| compound | symmetry | system | method | remark | result |
|---|---|---|---|---|---|
| W$_2$N | I4$_1$/amd | freestanding 0.75-nm-thick (101)-oriented thin film, thickness 12 atomic layers, W outermost on both faces, cuts 0.94 Å above the N/W layer beneath | PBEsol on rescaled r2SCAN geometries | this method missed its lab check on elements' work functions | work function 4.39 eV |
| fluorinated anatase TiO2(101), with 5.2 terminal F and 5.2 bridging F per nm² | - | surface Ti atom (bonded to 5 O, and to O of the adsorbate; 2.6 Å below the adsorbate-free surface's top heavy atom) beside reacted MoO2Cl2 (turned into Cl2FMoO2 (with F from the slab, on F and Ti)), coverage 0.86 per nm² | r2SCAN ΔSCF on r2SCAN+rVV10 geometries | its lab check passed, but had no case like this; its calibration, in a metal, may not carry over; other products may be lower; functionals disagree widely; less sure for a transition metal in a compound | core-level Ti 2p3/2 binding energy (from the vacuum level of the adsorbate-free surface, calibrated to one measured line) 465.26 eV |
| wurtzite AlN | P6$_3$mc | Li$_{\mathrm{Al}}$, charge 0, spin 1, about Cs symmetry, nucleus: Al with 4 N at 1.87 to 1.91 Å, 1.89 Å from the atom with the most spin, mean of 2 alike | r2SCAN on HSE06 geometries | the isotropic part lacks core polarization | isotropic ²⁷Al hyperfine coupling a -12.4 MHz; axial ²⁷Al hyperfine coupling b (A∥ = a + 2b) 0.40 MHz |
| amorphous In-Ga-Zn oxide (In:Ga:Zn = 2:1:3) | - | O atom (bonded to 1 In, 1 Ga and 1 Zn at 1.81 to 2.09 Å), defect-free, quenched sample 6 | r2SCAN with semicore states | such values missed their lab check; a learned potential made the glass | quadrupole coupling C_Q of ¹⁷O 4.13 MHz |
| zircon (ZrSiO$_4$) | - | Al$_{\mathrm{Si}}$–N$_{\mathrm{O}}$ pair, charge +3, spin 1/2, about C1 symmetry, nucleus: Si with 4 O at 1.62 to 1.64 Å, 3.04 Å from the atom with the most spin | r2SCAN on HSE06 geometries | - | net spin on the atom (in its Voronoi cell) 0.001 electrons |
| 4H-SiC (0001) bearing a single OH on each uppermost Si atom | - | ordered monolayer of the aminosilane C15H35NOSi (O-H* + R-SiMe2(NMe2) → O-SiMe2R* + HNMe2, R = 11-hydroxyundecyl), packing density 2.04 molecules/nm², 1 per supercell | rev-vdW-DF2 | this kind of calculation missed its lab check; on the hexagonally stacked one of this polytype's two terraces; such changes were mostly too negative; the uncoated slab has two close forms, which differ in work function; the reference surface relaxed to a lower form | change in work function on coating (the step in the vacuum level, with no band bending) 0.16 eV |
| CuAu-I ordered In$_{0.5}$Ga$_{0.5}$As | P$\bar{4}$m2 | C$_{\mathrm{As}}$–Sn$_{\mathrm{In}}$ pair, mostly random alloy modeled as a (001) monolayer superlattice of In and Ga, 0 charge state, Cs point symmetry | RPBE at r2SCAN's lattice | - | mean distance from C to 2 Ga neighbours (for the defect's C, 64-site cell, one k-point) 2.077 Å |
| antipolar Pbca Hf$_{0.5}$Zr$_{0.5}$O$_2$ (211) slab in vacuum (5 cation layers) | - | bare slab biaxially strained by -1.5%, Hf and Zr on alternating cation planes, indices based on a 10.0 × 5.2 × 5.1 Å unit cell | r2SCAN+rVV10 | not checked against measurements | effective coordination number in cation layer 1 (counted from the face with the higher vacuum level) 5.8; effective coordination number in cation layer 2 (counted from the face with the higher vacuum level) 6.8; effective coordination number in cation layer 3 (counted from the face with the higher vacuum level) 6.8; effective coordination number in cation layer 4 (counted from the face with the higher vacuum level) 6.8; effective coordination number in cation layer 5 (counted from the face with the higher vacuum level) 5.8 |
| F-covered Si(111) with one adatom bound to each topmost Si | - | etch step (*Si)2SiF2 + Br2(g) → (*Si)SiBrF2 + *SiBr (Br2 breaking the Si-Si back bond; once the site has reacted with 1 F2), cell area 1.15 nm² | transition-state theory on HSE06-D3(BJ)//r2SCAN+rVV10 with a ωB97M-V cluster correction | r2SCAN+rVV10 missed its lab check on barriers; a lower path may exist; an adsorbed atom starts beneath the surface | log10 of the rate of crossing the barrier in s⁻¹ (from the gas at 1 Torr, per free site, 25 °C) -17.3; log10 of the rate of crossing the barrier in s⁻¹ (from the gas at 1 Torr, per free site, 250 °C) -9.0; log10 of the rate of crossing the barrier in s⁻¹ (from the gas at 1 Torr, per free site, 600 °C) -4.4; log10 of the rate constant of crossing the barrier in s⁻¹ (from the adsorbed state, 25 °C) -10.0; log10 of the rate constant of crossing the barrier in s⁻¹ (from the adsorbed state, 250 °C) -0.5 |
| gas-phase ligand exchange via proton transfer RhCl(PF₃)₂ + (CH₃)₂NNH₂ → Rh(CH₃N(CH₃)NH)(PF₃)₂ + HCl | - | - | r2SCAN-D4//ωB97X-D3(BJ) | the same calculation in ωB97M-V missed its lab check on activation energies; the saddle lies below the separated products | activation enthalpy at 298 K (from separated reactants, singlet path) -66.2 kJ/mol |
| 4-atom Zn cluster on clean beta-phase Mo$_2$N(001) | - | lowest-energy isomer identified, without surface reaction | r2SCAN+rVV10 | this method missed its lab check; a much lower form may have been missed; the slab's magnetism may be an artefact; the heaped form may be barely stable, or a saddle | binding energy per atom against isolated adatoms (positive if bound) 0.11 eV; energy to detach one atom as an isolated adatom 0.40 eV; energy per atom relative to the bulk metal -0.22 eV; binding energy per atom against free atoms (positive if bound) 1.91 eV; energy to split into adsorbed clusters of 2 and 2 atoms 1.22 eV |
| bixbyite In$_2$O$_3$ | - | Cd$_{\mathrm{In}}$, charge +1, spin 1, on the In site with 6 O at a mean 2.19 Å, about C2 symmetry, nucleus: In with 6 O at 2.13 to 2.19 Å, 2.19 Å from the atom with the most spin, mean of 2 alike | r2SCAN on HSE06 geometries | a lower, rearranged state exists | quadrupole coupling eQVzz/h of ¹¹⁵In -94.1 MHz; net spin on the atom (in its Voronoi cell) -0.007 electrons |